Computed values

When cubic Cu₃Au(110) on top of cubic GaN(110) is calculated with r²SCAN+rVV10, the shortest interfacial contact distance is 1.97 Å and the interface dipole potential is -0.252 eV.